ordered Zr3Al0.5Ga0.5Se (No. 38) / PBEsol / atomic volume 21 Å3/atom
Ni4InSn6 (No. 121) / PBEsol / atomic volume 19 Å3/atom